Simulation summary

GGA-PBE run on tetragonal AlNbO₄ in P-4m2, no. 115, at the lattice parameters of ScNbO₄ finished: softest optical mode frequency at q = 0 (negative if unstable) = 42.08 cm-1